DFT results

At the r2SCAN meta-GGA level, GaAs [F-43m] (in compression along [111], other stresses relaxed) (remark: past the first instability in r2SCAN) shows a lateral strain in the [11̄0] direction at 20% axial compression of 6.0 %, a lateral strain in the [11̄0] direction at 22% axial compression of 7.0 % and a lateral strain in the [11̄0] direction at 24% axial compression of 8.3 %.
At the r2SCAN meta-GGA level, an ordered alloy with Mn substituting for 1 of 8 Al atoms in AlN [P6₃mc] (wurtzite structure, neutral Al7MnN8 cell of symmetry P3m1, in tension along [0001], other stresses relaxed) shows a transverse strain along [21̄1̄0] at 15% tensile strain of -2.1 %, a transverse strain along [21̄1̄0] at 16.2% tensile strain of -2.1 %, a transverse strain along [21̄1̄0] at 16.7% tensile strain of -2.0 % and a transverse strain along [21̄1̄0] at 17.5% tensile strain of -2.0 %.
At the r2SCAN meta-GGA level, an ordered alloy with Sn on 1 of 16 Si sites in Si [Fd-3m] (neutral Si15Sn cell of symmetry F-43m, in tension along [111], other stresses relaxed) shows a lateral strain normal to both the tensile axis and [11̄0] at 15% elongation of -1.6 %, a lateral strain normal to both the tensile axis and [11̄0] at 17.5% elongation of -1.8 %, a lateral strain normal to both the tensile axis and [11̄0] at 20% elongation of -2.0 % and a lateral strain normal to both the tensile axis and [11̄0] at 22.5% elongation of -2.1 %.